First-principles data

| Compound | System | Theory | Remark | Δd_7,8/d_bulk (cation layers counted from the positive-polarization face) [%] |
|---|---|---|---|---|
| a free-standing (011) film of 8 cation layers cut from polar orthorhombic (Pca21) Hf0.5Zr0.5O2 | polar axis c, Hf and Zr in alternate planes, with 3 × (O added as a peroxide) on each face per 37 Å² cell | r2SCAN+rVV10 | not checked against measurements | -7.4 |